Simulation summary

Calculations on ordered MnI1.5Br0.5 (P3m1, #156) with r2SCAN+U+rVV10 yield an electron density of states mass of 3.4 m_e, an effective density of conduction states at 300 K of 1.6e+20 per cm³, a distance to the next conduction band of its spin of 0.46 eV, a distance to the conduction bottom of the other spin of 0.03 eV, a hole mass of 1.7 m_e and a hole density of states mass of 2.6 m_e.
With r2SCAN, we obtain for HfZr2Zn6 intermetallic (P6/mmm, #191) a resistivity times mean free path along worst axis of 12.9 ×10⁻¹⁶ Ω m².